Compound & Symmetry & System & Functional & Result \\
\hline
IrCoCuAl & - & slab cut parallel to the (110) plane, ~8 Å thick, outermost Al replaced by Ga & DFT (LDA) & WF 4.98 eV \\
monoclinic YInSe3(010) slab & P2_1/m & film thickness 4.1 Å & DFT-PBEsol & E_vac − E_CBM 4.09 eV \\
tetragonal MgHgTe2(110) slab & I-42d & film thickness 9.1 Å & DFT-HSE06 & theoretical smallest direct gap 2.204 eV \\
orthorhombic Sc5Ga2Te & Fmmm & - & r²SCAN+SOC & density of states within about 0.4 eV of the Fermi energy 1.091 states/eV per atom \\